First-principles data

Crystal  Symmetry  Case  Theory  Remark  Result
α-cristobalite SiO2(101) with 4.9 single silanols per nm²  -  band of the Si-O stretch of OH bonded to Hf and Si (one mode per cell) at the reacting site before the step O-HfCl3* + H2S → O-HfCl2(SH)* + HCl (earlier: HfCl4 binds at O-H and loses Cl as HCl), 1.6 nm² cell  DFT-PBEsol  -  average length of the bonds undergoing the stretching vibration 1.685 Å
gas-phase abstraction Mo(PhEt)2 + CH3 → Mo(cyclo[C(CHCH3)CHCHCHCHCH])(PhEt) + CH4  -  PhEt: ethylbenzene  transition-state theory with Eckart tunneling on PBE0-D3(BJ)//ωB97X-D3(BJ)  not checked against measurements  decadic logarithm of the reaction rate constant in cm³ per molecule per second at 100 °C in the high-pressure limit -16.3; decadic logarithm of the reaction rate constant in cm³ per molecule per second at 200 °C in the high-pressure limit -15.7; decadic logarithm of the reaction rate constant in cm³ per molecule per second at 300 °C in the high-pressure limit -15.2; decadic logarithm of the reaction rate constant in cm³ per molecule per second at 400 °C in the high-pressure limit -14.8
α-Al2O3  R-3c  Mg on Al's site next to Y on Al's site, charge +1, spin 1, about C1 symmetry, nucleus: O with 2 Al at 1.91 to 1.93 Å, 1 Mg at 2.00 Å, 1 Y at 2.12 Å and 1 O at 2.16 Å, 2.62 Å from the atom with the most spin  DFT-HSE06  -  ¹⁷O isotropic hyperfine coupling constant -37.0 MHz; ¹⁷O anisotropic hfi parameter (A∥ − a)/2 -25.8 MHz; quadrupolar coupling constant χ of oxygen-17 -4.93 MHz; nuclear quadrupole coupling asymmetry η 0.72; site spin magnetisation (Voronoi-cell integration) 0.316 electrons; local s-channel spin population (PAW-sphere projection) 0.011 electrons
heavily lead-doped InP (F-43m, 1.2×10²¹ dopant atoms/cm³ on 6.25% of the indium sites)  -  ordered neutral dopants, r2SCAN+rVV10 lattice parameters of the pristine host, spin-orbit coupling neglected  DFT-r2SCAN  not checked against measurements; its carriers are neither clearly free nor bound  calculated mean energy of the majority-spin in-gap impurity band above the valence band maximum 1.03 eV; calculated low-energy edge of the spin-majority impurity band (IB) in the forbidden gap, measured from the VB top 0.59 eV; calculated in-gap IB maximum, E_max − Ev (majority spin) 1.12 eV; occupancy of the majority-spin in-gap impurity band 94 %; weight of the majority-spin in-gap impurity states on the Pb site 26 %; contribution of the atoms neighboring Pb to the majority-spin in-gap impurity band 48 %
O4 Si1 Zr1  I4_1/amd, No. 141  substitutional aluminum impurity at the silicon site next to a substitutional fluorine impurity at the oxygen site, in its lowest form at each charge  HSEsol  not checked against measurements  trace of the relaxation volume tensor for q = +1, EF at the VBM 4.8 Å^3; charge-state +1 relaxation volume, Fermi level pinned to the conduction band edge 8.9 Å^3
gas-phase dissociation Ir(iPr-amd)(C2H4) → Ir(C2H4) + iPr-amd  -  iPr-amd: N,N'-diisopropylacetamidinato  ωB97M-V//ωB97X-D3(BJ)  not checked against measurements  D_0 3.73 eV
α-PbO2-type TiO2 with 1 B for Ti and 1 Ta for Ti in 16 formula units  -  lowest arrangement found, stress-free  DFT-PBEsol  the same calculation in r2SCAN+rVV10 missed its lab check; the rutile cell can't hold a distortion that may lower it; these methods wrongly put other TiO2 phases below rutile; the α-PbO2-type cell's phonons weren't tested  E − E_rutile -5.8 meV per formula unit
hydrolysis of the Si–F bond in Si(SiH3)3–F (a cluster model of halogen-etched silicon) in aqueous solution  -  6 further explicit waters, in pure water, associative path  ωB97M-V/C-PCM//B3LYP-D4  this method missed its lab check  Gibbs free energy of the intermediate (adduct) relative to the separated reactants at 25 °C 67.4 kJ/mol
Ni3 Si1  Pm-3m, No. 221  (111) surface, L12 structure, 16.0 Å slab, relaxed in the 1×1 cell, cut between atomic planes 2.00 Å apart, with Ni and Si outermost on both sides  DFT-r2SCAN  r2SCAN probably overstates the clean faces' magnetism  E_vac − EF 5.04 eV
AbC CaB-derived PtSSe/PtS2 bilayer with the upper PtSSe layer translated by 5/6 of the long diagonal, S-Pt-Se from the bottom  -  sites lettered from the bottom, anions in capitals, strained to a common lattice, AbC AbC is at 1/3  r²SCAN+rVV10  not checked against measurements  relative stacking energy (AbC AbC taken as zero) 83.00 meV per unit cell; vertical distance between the nearest atomic planes of adjacent layers 3.396 Å; electrostatic potential jump from the vacuum below to the vacuum above 715.7 mV
amorphous carbon-doped silicon oxide (SiCOH) with a methyl/Si molar ratio of unity (represented by Si22C22O33H66)  -  reaction Si-O + CH3OH → Si-OCH3 + H-O of one molecule with one Si-O bond, at one 1.63 Å bond picked for a low transition state, with the attacked Si bonded to 3 O and 1 C, and the leaving O to 2 Si at an angle of 132° to the bond, in the product  r²SCAN+rVV10  the glass is a bond-switching model  QTAIM charge of the attacked Si center 3.14 e; AIM charge on the departing oxygen atom -1.48 e; atoms-in-molecules (AIM) net charge of the molecule's oxygen -1.40 e; partial charge (Bader) on the transferred H 0.66 e
single H adatom on the bare anatase TiO2(101) surface  -  -  DFT-PBEsol  not checked against measurements  atomic adsorption energy with respect to the isolated atom (negative means binding) -2.441 eV
hydroxylated monoclinic HfO2 (001) facet with 7.6 μ-OH groups per nm²  -  Hf atom (in C3H8HfN; bonded to N, and to 4 O of the surface) of the adsorbed product of the step O-H* + (O)2Hf(NEtMe)2* → (O)3Hf(NEtMe)* + HNEtMe (earlier: Hf(NEtMe)4 binds at O-H and loses NEtMe as HNEtMe, then the grafted group loses NEtMe as HNEtMe to another O-H), coverage 0.95 per nm²  HSE06 ΔSCF on r²SCAN+rVV10 geometries  its lab check passed, but had no case like this; the product may have lower forms; less sure for a transition metal in a compound  Hf 4f7/2 binding energy shift relative to the substrate peak -0.40 eV
sphalerite-structure AlN:(Ga,Gd) with 4.17 at.% Ga and 4.17 at.% Gd relative to all cations  -  stress-free, one quasi-random Al44Ga2Gd2N48 cell  HSE06 on r²SCAN+rVV10 geometries  this method missed its lab check; 4f levels left out  calculated band gap Eg (counting any defect levels) 4.30 eV
otherwise hydrogen-covered silicon (110) face  -  band of the Si-H stretch of SiH bonded to three Si (3 modes per cell) beside the reacting site before the step SiHCl3(g) → SiCl3* + H* (at two bonded surface atoms (bare Si and bare Si)), 1.3 nm² cell  DFT-PBEsol  not checked against measurements; rough, from few k-points  in-plane infrared intensity Ix + Iy per cell 210 km/mol
amorphous In-Ga-Zn-O (In:Ga:Zn = 2:2:1)  -  O atom (bonded to 2 In and 1 Ga; 3.51 Å from the defect) at interstitial H (charge +1; as a hydroxyl; nearest metals In at 2.7 Å, Zn at 2.9 Å, In at 3.0 Å, Zn at 3.0 Å and In at 3.0 Å)  DFT-r2SCAN  such values missed their lab check; a learned potential made the glass; includes a lasting rearrangement of the glass  ¹⁷O quadrupolar coupling constant C_Q 5.00 MHz; asymmetry parameter of the nuclear quadrupole interaction 0.15
Al1 C1 V2  P6_3/mmc, No. 194  gold diffusion via vacancies, on Al's site, paired with a vacancy of Al  DFT-r2SCAN  not checked against measurements; activation energies built on it missed their lab check  migration barrier within the (001) plane 0.79 eV; E_saddle,max (solute hops) − E_min (solute–vacancy pair) 0.72 eV
the reaction AlI3* → AlI2* + I* on Al-terminated Al3Ti(110) precovered with 10.0 Cl per nm²  -  1.4 nm² cell  RPBE//rev-vdW-DF2  the layer has a lower arrangement that the search missed; the surface itself rearranges; may include a further rebuilding of the surface  Ea,app (from the gas-phase reactant) 1.61 eV
the aqueous oxidation of the Si-Ge bond of Si(GeH3)3-GeH3 (a cluster model of SiGe) by ClO⁻  -  3 further explicit waters, etchant at 1 mol/L, one-step oxidation  LC-ωPBE-D3(BJ)/SMD//B3LYP-D4  this method missed its lab check  free energy of the pre-reaction complex with respect to the isolated reactants at 25 °C 26.8 kJ/mol; Gibbs energy of the transition state relative to the separated reactants (Si-O forms, Ge-O forms, Si-Ge breaks and O-Cl breaks, 25 °C) 102.1 kJ/mol; G_rel of the product complex (25 °C, reference: infinitely separated reactants) -347.2 kJ/mol
SnSSe/SnS2 van der Waals bilayer sliding from AbC AcB to AbC BaC stacking, upper SnSSe layer with Se facing SnS2, S facing vacuum and Sn in between  -  sites lettered from the bottom, anions in capitals, strained to a common lattice  r²SCAN+rVV10  not checked against measurements  interlayer binding energy in AbC AcB stacking 15.74 meV/Å²; sliding energy barrier from AbC AcB stacking 16.64 meV per unit cell; Eb per area for sliding from AbC AcB stacking order 1.408 meV/Å²; sliding energy barrier from AbC BaC stacking 15.95 meV per unit cell; maximum interlayer shear stress for sliding out of AbC AcB stacking 338 MPa
Ge(111), with one H on each top Ge atom  -  recoil ejection of H from the surface, kick along the outward normal to the H atom, which has 1 H-Ge bond to the surface and is outermost, 1.25 nm² cell at 0 K  r²SCAN molecular dynamics  not checked against measurements  outward kinetic energy of escaped hydrogen (estimated, 3.255 eV recoil) 0.08 eV; outward kinetic energy of escaped hydrogen (estimated, 4.724 eV recoil) 1.56 eV
a-InGaO (In:Ga = 2:1)  -  In atom (bonded to 6 O; 3.89 Å from the defect) at an O vacancy holding one H (charge +1; as H on metal; the missing O was bonded to 4 In; nearest metals In at 2.2 Å, In at 2.2 Å, In at 2.4 Å, In at 2.6 Å and In at 3.6 Å)  DFT-r2SCAN  not checked against measurements; a learned potential made the glass; without the cell's charged background, about 0.2 eV higher per unit of positive charge; with the core hole its sign may differ  In 1s BE shift (initial state only) vs. mean In BE of the defect-free film -0.11 eV; initial-state In 1s core-level binding energy shift relative to the same atom in the defect-free structure 0.10 eV
Hf  P63/mmc  Be on Hf's site  optB86b-vdW on r²SCAN geometries  not checked against measurements  dissolution energy of Be, referenced to bulk Be 0.85 eV
a-GaZnO (Ga:Zn = 5:1)  -  Ga atom (bonded to 4 O; 3.48 Å from the defect) at an O vacancy with one H 3.9 Å away (charge +1; as H on metal; the missing O was bonded to 3 Ga; the metals nearest to the vacant site are Ga at 1.8 Å, Ga at 2.1 Å, Ga at 2.4 Å, Ga at 2.9 Å and Ga at 3.2 Å)  LAK on r²SCAN geometries  such values missed their lab check; a learned potential made the glass  quadrupole interaction constant C_Q of the ⁷¹Ga nucleus 12.5 MHz
amorphous In-Ga-Zn-O (In:Ga:Zn = 5:1:6)  -  O atom (bonded to 1 Ga and 2 Zn; 3.59 Å from the defect) at an O vacancy (charge +2; the missing O was bonded to 4 Zn; nearest metals Zn at 2.5 Å, Zn at 2.6 Å, Zn at 2.6 Å, Zn at 2.9 Å and Zn at 3.0 Å)  LAK on r²SCAN geometries  such values missed their lab check; a learned potential made the glass  ¹⁷O quadrupolar coupling constant C_Q 5.48 MHz
Al  Fm-3m, No. 225  S at a vacancy trap site, S next to 9 Al  DFT-r2SCAN  rough, from a coarse k-mesh  relaxation volume 3.6 Å^3
Hf1 O4 Zr1  Pc, No. 7  substitutional nitrogen impurity at the oxygen site next to a substitutional nitrogen impurity at the oxygen site, polar orthorhombic phase, Hf and Zr in alternate (001) planes, charge +3, spin 1/2, on the O site with 2 Hf and 1 Zr at a mean 2.11 Å and the O site with 2 Hf and 2 Zr at a mean 2.19 Å, about C1 symmetry, nucleus: Zr with 5 O at 1.97 to 2.20 Å and 2 N at 2.26 to 2.42 Å, 2.42 Å from the atom with the most spin  DFT-HSE06  the isotropic part is numerically unsure by about 3 MHz; the isotropic part lacks core polarization  ⁹¹Zr hyperfine interaction tensor eigenvalue closest to zero 3.20 MHz; ⁹¹Zr hyperfine interaction tensor eigenvalue of second-largest magnitude 25.9 MHz; ⁹¹Zr principal hyperfine coupling constant of largest magnitude 27.0 MHz
monoclinic ZrO2  P2_1/c, No. 14  substitutional carbon impurity at the oxygen site next to a substitutional fluorine impurity at the oxygen site, charge 0, spin 1/2, on the O site with 4 Zr at a mean 2.21 Å and the O site with 3 Zr at a mean 2.09 Å, about C1 symmetry, nucleus: Zr with 5 O at 2.09 to 2.17 Å, 1 F at 2.22 Å and 1 C at 2.24 Å, 2.24 Å from the atom with the most spin  r²SCAN on HSE06 geometries  this charge is never the stable one; the isotropic part is numerically unsure by about 3 MHz; the isotropic part lacks core polarization; in a test radical the isotropic part was over 25% off the all-electron value  a_iso(⁹¹Zr) -49.1 MHz
polar orthorhombic (Pca21) HfO2 with Ba on 6.25% of the cation sites and Mo on 6.25% of the cation sites  -  stress-free, one quasi-random Hf28Ba2Mo2O64 cell  r²SCAN+rVV10  -  mean polar displacement of the anions from their fluorite sites 0.264 Å
the aqueous equilibrium [CrO2(OH)2] + H3PO4 ⇌ [CrO3(H3PO4)] + H2O  -  ligand, in any protonation state: phosphate  PBE0-D3(BJ)/SMD//B3LYP-D4 with no outer waters  not checked against measurements, and ωB97M-V/SMD's mean absolute error on binding constants is 9.3 log units  log10 equilibrium constant (25 °C) -1.4
isolated Ir(ads) at step B (triangular microfacet) of Re(0001)  -  -  RPBE  the same calculation in r2SCAN+rVV10 missed its lab check on metal adatoms  ΔE_ads at the bottom of the step, from the free atom (negative for exothermic adsorption) -6.681 eV
O1 Zn1  P6_3mc, No. 186  wurtzite structure, in uniaxial strain normal to (10-10), lateral lattice held  DFT-r2SCAN  -  separation of the zinc–oxygen neighbours most extended by the load at 15% applied tensile strain 2.168 Å; separation of the zinc–oxygen neighbours most extended by the load at 16.5% applied tensile strain 2.221 Å; separation of the zinc–oxygen neighbours most extended by the load at 18% applied tensile strain 2.291 Å; separation of the zinc–oxygen neighbours most extended by the load at 21% applied tensile strain 2.668 Å